Simulation summary

When cubic Ti4Mn16Al3Ga (P-43m) is calculated with PET-OMat-S (machine-learned potential), the V/N is 12.4 Å3/atom.
We ran PBEsol on monoclinic Fe2Co2Ni3Au5 (Cm) and found that its V/N is 13.5 Å3/atom.
We ran r2SCAN on monoclinic La3AlTl3Sn2 (Cm) and found that its V/N is 29.7 Å3/atom.
When triclinic K2AuI3Br2 (P-1) is calculated with HSE06, the V/N is 40.9 Å3/atom.
When orthorhombic Zn5Se2Te3 (Imm2) is calculated with r2SCAN, the V/N is 26.1 Å3/atom.
When monoclinic Ni5Ge (C2/m) is calculated with PBEsol, the V/N is 10.7 Å3/atom.
When monoclinic InS2 (C2/m) is calculated with LDA, the V/N is 21.5 Å3/atom.
When hexagonal LaSeF (lanthanum fluoride selenide) (P6_3/mmc) is calculated with PET-OMAD-S (machine-learned potential), the V/N is 21.3 Å3/atom.
We ran HSE06 on Cs2AgCoI4Cl2 (C2/m) and found that its V/N is 38.2 Å3/atom.
We ran PBEsol on orthorhombic Sc4Cu5Ag (Amm2) and found that its V/N is 15.9 Å3/atom.
We ran PBEsol on triclinic BaVSn2F8 (P-1) and found that its V/N is 15.9 Å3/atom.
When monoclinic Pb2SnSSe2 (Cm) is calculated with HSE06, the V/N is 27.8 Å3/atom.